DFT results

revPBE predicts that an atomically thin sheet of MoSe2 (-0.5% in-plane biaxial strain) has an IP of 5.33 eV. HSE06 predicts that an atomically thin sheet of ordered GaTe0.5Se0.5 (+1.5% uniaxial strain along the shortest lattice vector) (remark: doubtful) has an IP of 6.06 eV.